r2SCAN run on Y5MgRu4 (P4/mmm, tetragonal) finished: Mg-site V_zz = -0.20 ×10²¹ V/m², Mg quadrupolar asymmetry parameter η_Q = 0.00, magnitude of C_Q(Mg) = 0.980 MHz, highest Mg NQR frequency = 0.294 MHz
r2SCAN run on CaRuF5 (P21/c, monoclinic) finished: Ca-site V_zz = -1.96 ×10²¹ V/m², Ca quadrupolar asymmetry parameter η_Q = 0.38, magnitude of C_Q(Ca) = 1.93 MHz, highest Ca NQR frequency = 0.408 MHz, Ru-site V_zz = -18.7 ×10²¹ V/m², Ru quadrupolar asymmetry parameter η_Q = 0.11
r2SCAN run on Co2ZnGa (P4/mmm, tetragonal) finished: Co-site V_zz = 0.11 ×10²¹ V/m², Co quadrupolar asymmetry parameter η_Q = 0.67, magnitude of C_Q(Co) = 1.13 MHz, highest Co NQR frequency = 0.231 MHz, Zn-site V_zz = 0.92 ×10²¹ V/m², Zn quadrupolar asymmetry parameter η_Q = 0.80
r²SCAN+rVV10 run on Sr4RhCl3 (P2/c, monoclinic) finished: Rh-site V_zz = -8.66 ×10²¹ V/m², Rh quadrupolar asymmetry parameter η_Q = 0.16